First-principles data

hexagonal MnV3S8 (#186), at 600 kelvin by DFT (r2SCAN) → κ_lat 2.0 W/m·K, lattice contribution to thermal conductivity in the isotopically pure limit 2.0 W/m·K, κL at 100 nm grain size 1.5 W/m·K, lattice thermal diffusivity αL 0.90 mm²/s, CV 2.21 MJ/(m³ K), heat-capacity-weighted anharmonic linewidth-to-frequency ratio in percent 4.7
marcasite-type OsTe2, at 600 kelvin by DFT (r2SCAN) → lattice thermal conductivity κL in the a direction 13 W/m·K, lattice thermal conductivity along [010] 12 W/m·K, lattice thermal conductivity along the c axis 19 W/m·K
tetragonal Mg4VO5 (#87), at 600 kelvin by r²SCAN+U → κ_lat 15 W/m·K, lattice contribution to thermal conductivity in the isotopically pure limit 15 W/m·K, κL at 100 nm grain size 10 W/m·K, lattice thermal diffusivity αL 3.7 mm²/s, CV 4.04 MJ/(m³ K), heat-capacity-weighted anharmonic linewidth-to-frequency ratio in percent 1.9
3R-AgInO2, at 300 kelvin by DFT (r2SCAN) → κ_lat 21 W/m·K, lattice contribution to thermal conductivity in the isotopically pure limit 21 W/m·K, κL at 100 nm grain size 11 W/m·K, lattice thermal diffusivity αL 9.2 mm²/s, CV 2.31 MJ/(m³ K), heat-capacity-weighted anharmonic linewidth-to-frequency ratio in percent 3.0
trigonal SrMnSeO6 (#149), at 600 kelvin by r²SCAN+U → κ_lat 5.6 W/m·K, lattice contribution to thermal conductivity in the isotopically pure limit 5.6 W/m·K, κL at 100 nm grain size 4.5 W/m·K, lattice thermal diffusivity αL 1.9 mm²/s, CV 2.99 MJ/(m³ K), heat-capacity-weighted anharmonic linewidth-to-frequency ratio in percent 1.9
monoclinic La2CuP2O (#12), at 300 kelvin by DFT (r2SCAN) → lattice thermal conductivity κL in the a direction 3.6 W/m·K, lattice thermal conductivity along [010] 7.4 W/m·K, lattice thermal conductivity along the c axis 4.0 W/m·K
trigonal SrAlIO6 (#163), at 300 kelvin by DFT (r2SCAN) → lattice thermal conductivity κL in the a direction 10 W/m·K, lattice thermal conductivity along [010] 10 W/m·K, lattice thermal conductivity along the c axis 5.3 W/m·K
In3PS3 (Pmn21), at 300 K by r²SCAN+rVV10 → κ_lat 3.4 W/m·K, lattice contribution to thermal conductivity in the isotopically pure limit 3.4 W/m·K, κL at 100 nm grain size 2.4 W/m·K, lattice thermal diffusivity αL 2.3 mm²/s, CV 1.44 MJ/(m³ K), heat-capacity-weighted anharmonic linewidth-to-frequency ratio in percent 1.8